First-principles data

PdSnAs (space group F-43m) by r²SCAN → n(Pd 4d) per atom summed over filled states 9.2, occupied Pd 4d band centre relative to EF -3.63 eV, n(Sn 5s) per atom summed over filled states 1.6, occupied Sn 5s band centre relative to EF -7.02 eV, n(Sn 5p) per atom summed over filled states 2.2, occupied Sn 5p band centre relative to EF -3.61 eV